crystal	symmetry	case	method	remark	result
rhombohedral Mg3Pd2Ga7	R-3m	-	r2SCAN meta-GGA	-	zz component of the Pd electric-field-gradient tensor in its principal axis system 1.33 ×10²¹ V/m²; asymmetry parameter of the electric field gradient at Pd 0.00; Pd quadrupolar coupling magnitude 21.3 MHz; highest-frequency Pd NQR line 6.38 MHz
LaNi2Ga2	I4/mmm	-	r2SCAN meta-GGA	elastically unstable	elastic constant C11 148 GPa; elastic constant C12 68.0 GPa; elastic constant C13 91.0 GPa; elastic constant C33 145 GPa; elastic constant C44 45.2 GPa; elastic constant C66 -7.2 GPa
trigonal Ni2InGa2	P-3m1	-	r2SCAN meta-GGA	metallic, and in good metals electrons carry most of the heat	Pugh ratio (K/G) 2.30; longitudinal wave speed c_L 4.94 km/s; transverse sound velocity 2.59 km/s; v_m 2.90 km/s; θ_Debye 349 K; glass limit of κ_lat 0.92 W/(m·K)
orthorhombic SrLaAu2Ge2	Imm2	-	r2SCAN meta-GGA	metallic, and in good metals electrons carry most of the heat	Pugh ratio (K/G) 2.31; longitudinal wave speed c_L 3.61 km/s; transverse sound velocity 1.89 km/s; v_m 2.12 km/s; θ_Debye 217 K; glass limit of κ_lat 0.49 W/(m·K)
Zr4InGe	P4/mcc	-	r2SCAN meta-GGA	-	B_0 112 GPa
tetragonal RhPdZnSn	I-4m2	-	r2SCAN meta-GGA	-	B_0 166 GPa
SrAuGa2Ge	Imm2	-	r2SCAN meta-GGA	-	formation enthalpy -0.5 eV per atom
monoclinic TlYCl4	C2/c	-	r²SCAN with spin–orbit coupling	-	spin-orbit-induced spin splitting in the valence band 0.00 meV; linear-in-k valence-band spin-splitting parameter 0.00 eV Å; spin-orbit-induced spin splitting in the conduction band 0.00 meV; CB spin-splitting coefficient α 0.00 eV Å
rhombohedral SrCa8Bi6	R-3	-	r²SCAN+rVV10	-	calculated E_g^dir (with SOC) 1.02 eV
triclinic Pd2Pt4Sb	P1	121Sb Mössbauer effect	r2SCAN meta-GGA	-	site-averaged isomer shift δ_IS (rel. to InSb) 1.76 mm/s
La2FeZnC	P4/mmm	-	r2SCAN meta-GGA	-	nearest-neighbour bond length d(Fe–C) 1.88 Å; nearest-neighbour bond length d(La–C) 2.68 Å; nearest-neighbour bond length d(La–Zn) 3.27 Å
tetragonal SrPd2AsP	I4/mmm	-	r2SCAN meta-GGA	-	mean atoms-in-molecules (AIM) charge on Sr 1.44 e; mean atoms-in-molecules (AIM) charge on Pd -0.31 e; mean atoms-in-molecules (AIM) charge on As -0.49 e; mean atoms-in-molecules (AIM) charge on P -0.34 e
hexagonal MgZr2C	P63/mmc	-	r2SCAN meta-GGA	-	spectral extent of optical hyperbolicity 0.00 eV; average interband ε₂ between 800 and 2500 nm 22
orthorhombic Sc3Pt2Si3	Cmcm	-	r2SCAN meta-GGA	-	partial DOS of Sc 3d states at E_F per eV and Sc atom 0.48; partial DOS of Pt 5d states at E_F per eV and Pt atom 0.14; partial DOS of Si 3p states at E_F per eV and Si atom 0.16
orthorhombic CaRhIn2	Cmcm	-	r2SCAN meta-GGA	-	partial DOS of Ca 3d states at E_F per eV and Ca atom 0.27; partial DOS of Rh 4d states at E_F per eV and Rh atom 0.47; partial DOS of In 5s states at E_F per eV and In atom 0.051; partial DOS of In 5p states at E_F per eV and In atom 0.44
NbPd6Sb	P4/mmm	-	r2SCAN meta-GGA	-	per-atom electron population of the occupied Nb(4d) states 3.9; DOS-weighted average of E − E_F over occupied Nb 4d states -3.50 eV; per-atom electron population of the occupied Pd(4d) states 9.3; DOS-weighted average of E − E_F over occupied Pd 4d states -3.40 eV; per-atom electron population of the occupied Sb(5s) states 1.6; DOS-weighted average of E − E_F over occupied Sb 5s states -10.06 eV
tetragonal Cs4VTe4	P42/nmc	-	r²SCAN+rVV10	-	opposite-spin valence band edge below the VBM 0.66 eV; fully spin-polarised energy range at the bottom of the conduction band 0.97 eV
C13H17NO4	P-1	-	r²SCAN with spin–orbit coupling	-	r2SCAN gap with SOC 4.52 eV
tetragonal BeMnGa4Se8	P-4	-	r2SCAN meta-GGA	-	zz component of the Be electric-field-gradient tensor in its principal axis system 0.068 ×10²¹ V/m²; asymmetry parameter of the electric field gradient at Be 0.00; Be quadrupolar coupling magnitude 0.087 MHz; highest-frequency Be NQR line 0.043 MHz; zz component of the Mn electric-field-gradient tensor in its principal axis system -0.176 ×10²¹ V/m²; asymmetry parameter of the electric field gradient at Mn 0.05
cubic BaCaAuBi	F-43m	-	r²SCAN+rVV10	-	Pugh ratio (K/G) 3.62; longitudinal wave speed c_L 2.66 km/s; transverse sound velocity 1.20 km/s; v_m 1.35 km/s; θ_Debye 127 K; glass limit of κ_lat 0.28 W/(m·K)
triclinic KNa2TiCl6	P1	-	r²SCAN+U+rVV10	-	effective mass of electrons 25.00 m_e
orthorhombic YPd3O6	Cmmm	-	r2SCAN meta-GGA	-	B_0 195 GPa
Ti11Co4Pd9	Cmmm	-	r2SCAN meta-GGA	-	D(E_F) 0.72 per eV per atom
rhombohedral K3La3TiS8	R-3m	-	r²SCAN+rVV10	-	electron DOS effective mass 1.9 m_e; N_c at 300 K 6.7e+19 cm⁻³; spacing of the two lowest CBs 0.09 eV; valence-band hole effective mass 1.4 m_e; hole DOS mass m_dh 2.8 m_e; N_v at 300 K 1.2e+20 cm⁻³
Li3CuP3	C2/m	-	r2SCAN meta-GGA	-	absorption cross section per particle volume (C_abs/V) for a small sphere immersed in water, 400 to 700 nm 8.4 μm²/μm³; absorption cross section per particle volume (C_abs/V) for a small sphere immersed in water, 700 to 1350 nm 13 μm²/μm³
orthorhombic Zr6RuRh5	Cmmm	-	r2SCAN meta-GGA	-	avg. Bader vol. (Zr) 13.5 Å^3; avg. Bader vol. (Ru) 21.7 Å^3; avg. Bader vol. (Rh) 21.7 Å^3
orthorhombic HoNiGe	Pnma	-	r2SCAN meta-GGA	-	B_0 117 GPa
monoclinic Ca2B6O11 (dicalcium hexaborate)	P21/c	-	HSE06 hybrid DFT	-	calculated electronic band gap 7.5 eV
monoclinic C5H10N2O5	C2/c	-	r²SCAN+rVV10	-	per-atom electron population of the occupied C(2p) states 2.3; centroid of the occupied C 2p PDOS (E_VBM = 0) -4.88 eV; per-atom electron population of the occupied H(1s) states 0.6; centroid of the occupied H 1s PDOS (E_VBM = 0) -5.93 eV; per-atom electron population of the occupied O(2p) states 4.7; centroid of the occupied O 2p PDOS (E_VBM = 0) -3.17 eV
rhombohedral NaLi2MnH6	R3	-	HSE06 hybrid DFT	-	calculated direct band gap 2.77 eV
hexagonal LaNi4Al6	P-6m2	-	r2SCAN meta-GGA	-	absorptive part of the interband relative permittivity at 0.5 eV 106; absorptive part of the interband relative permittivity at 0.75 eV 53; absorptive part of the interband relative permittivity at 1 eV 25; absorptive part of the interband relative permittivity at 1.25 eV 26; absorptive part of the interband relative permittivity at 1.5 eV 22; absorptive part of the interband relative permittivity at 2 eV 19
rhombohedral Li3Sc3TcO8	R-3m	-	r2SCAN meta-GGA	-	m_e* in the ab plane 1.9 m_e; electron m* (∥ c) 3.5 m_e